Calculated properties

## Mo2CoAl (space group F-43m, cubic)
MACE-MPA-0 (machine-learned potential) results
lowest optical phonon at the zone centre (negative if imaginary): 110.3 cm⁻¹

## BiSbSe3, two-dimensional (2D) nanosheet
RPBE results
lowest optical phonon at the zone centre (negative if imaginary): 41.75 cm⁻¹

## boron arsenide (space group P6_3/mmc, hexagonal)
rev-vdW-DF2 results
lowest optical phonon at the zone centre (negative if imaginary): 30.67 cm⁻¹

## Pb4S3Se (space group Cmmm, orthorhombic), (001)-plane biaxial strain: +1.5%
GGA-PBE results
lowest optical phonon at the zone centre (negative if imaginary): -50.41 cm⁻¹

## InGa3Se3S (space group P3m1, trigonal), (0001)-plane biaxial strain: -1%
PBE+D3(BJ) results
lowest optical phonon at the zone centre (negative if imaginary): 19.33 cm⁻¹

## Y2InGaO6 (space group R3, rhombohedral), same cell size and shape as Sc2InGaO6
MACE-MPA-0 (machine-learned potential) results
lowest optical phonon at the zone centre (negative if imaginary): 151.9 cm⁻¹

## cubic BTO
PET-OMat-S+D3(BJ) (machine-learned potential) results
lowest optical phonon at the zone centre (negative if imaginary): -218.9 cm⁻¹

## HfTi2V2N5 (space group R-3m, rhombohedral)
GFN1-xTB (tight binding) results
remark: doubtful: it relaxed to a cell whose proportions differ from the given one's by over 8%
lowest optical phonon at the zone centre (negative if imaginary): 83.38 cm⁻¹

## AuCdGe8 (space group Cmmm, orthorhombic)
PET-OMat-S (machine-learned potential) results
lowest optical phonon at the zone centre (negative if imaginary): 45.27 cm⁻¹

## GeHf5N8 (space group I-4, tetragonal)
PET-OMat-S (machine-learned potential) results
lowest optical phonon at the zone centre (negative if imaginary): 69.96 cm⁻¹

## HfTaVC2 (space group R3m)
PET-OMat-S (machine-learned potential) results
lowest optical phonon at the zone centre (negative if imaginary): 104.7 cm⁻¹

## SnSi3O8 (space group C2, monoclinic)
MACE-MPA-0+D3(BJ) (machine-learned potential) results
lowest optical phonon at the zone centre (negative if imaginary): 74.27 cm⁻¹

## InGaTe2 (space group I4/mcm, tetragonal), (001)-plane biaxial strain: +3.6%
r²SCAN results
lowest optical phonon at the zone centre (negative if imaginary): -37.64 cm⁻¹

## ZrHfSi2 (space group Pmmm)
PET-OMAD-S (machine-learned potential) results
lowest optical phonon at the zone centre (negative if imaginary): 107.1 cm⁻¹

## LuYIn2O6 (space group Imm2, orthorhombic)
r2SCAN+D3(BJ) results
lowest optical phonon at the zone centre (negative if imaginary): -127.7 cm⁻¹
mean electronic relative permittivity: 4.182
long-wavelength refractive index (mean over directions): 2.045

## barium monosilicide (space group Cmcm, orthorhombic), at a pressure of 0.5 GPa
GGA-PBE results
lowest optical phonon at the zone centre (negative if imaginary): 74.38 cm⁻¹

## ZnPtF6 (space group R-3)
GGA-PBE results
lowest optical phonon at the zone centre (negative if imaginary): 122.4 cm⁻¹
mean electronic relative permittivity: 3.214
long-wavelength refractive index (mean over directions): 1.793

## zinc-blende aluminum nitride, (001)-plane biaxial strain: -1.6%
GGA-PBE results
lowest optical phonon at the zone centre (negative if imaginary): 644.5 cm⁻¹
mean electronic relative permittivity: 4.634
measured: unstrained AlN (zinc blende, F-43m): electronic permittivity = 4.2

## InS (space group P-6m2)
PBE+D3(BJ) results
lowest optical phonon at the zone centre (negative if imaginary): 22.48 cm⁻¹

## SnGeSTe (space group R3m, rhombohedral)
PET-OMat-S (machine-learned potential) results
lowest optical phonon at the zone centre (negative if imaginary): 53.33 cm⁻¹

## Mo2SeTe3 (space group P3m1, trigonal)
PET-MAD-S 1.6+D3(BJ) (machine-learned potential) results
lowest optical phonon at the zone centre (negative if imaginary): 25.93 cm⁻¹

## Al4Te2SeS (space group P3m1, trigonal), at a pressure of 2 GPa
MACE-MPA-0+D3(BJ) (machine-learned potential) results
lowest optical phonon at the zone centre (negative if imaginary): 32.94 cm⁻¹

## YSc2InN4 (space group I4/mmm, tetragonal), shear strain of +2.25% between the [110] and [001] directions
GGA-PBEsol results
lowest optical phonon at the zone centre (negative if imaginary): 114.8 cm⁻¹

## ZrSc3N4 (space group Pm-3m, cubic)
r²SCAN results
lowest optical phonon at the zone centre (negative if imaginary): 235.4 cm⁻¹

## CaIn2Te4 (space group I-4, tetragonal)
GGA-PBEsol results
lowest optical phonon at the zone centre (negative if imaginary): 47.25 cm⁻¹
mean electronic relative permittivity: 9.306
long-wavelength refractive index (mean over directions): 3.050

## TaNb3As2P2 (space group Cm, monoclinic), under uniaxial strain of -2.4% in the [010] direction
GGA-PBE results
lowest optical phonon at the zone centre (negative if imaginary): 125.3 cm⁻¹

## CuPt-ordered GaAlAs2
GFN1-xTB (tight binding) results
lowest optical phonon at the zone centre (negative if imaginary): 44.01 cm⁻¹

## Li2PdAl (space group F-43m), on the lattice of Li2AgAl
r²SCAN results
lowest optical phonon at the zone centre (negative if imaginary): 145.9 cm⁻¹

## α-lithium aluminum oxide (space group R-3m, rhombohedral), uniaxial ε_[0001] = -1.5%, ε⊥ = 0
GGA-PBE results
lowest optical phonon at the zone centre (negative if imaginary): 254.6 cm⁻¹
mean electronic relative permittivity: 3.101

## HfVN2 (space group P-6m2, hexagonal), (0001)-plane biaxial strain: +2.4%
PET-OMat-S (machine-learned potential) results
lowest optical phonon at the zone centre (negative if imaginary): 147.5 cm⁻¹

## B2 NiAl (space group Pm-3m), -1.6% biaxial strain in the (111) plane
GGA-PBEsol results
lowest optical phonon at the zone centre (negative if imaginary): 294.4 cm⁻¹

## AuBiCl4 (space group C2/m)
PET-OMat-S+D3(BJ) (machine-learned potential) results
lowest optical phonon at the zone centre (negative if imaginary): -142.8 cm⁻¹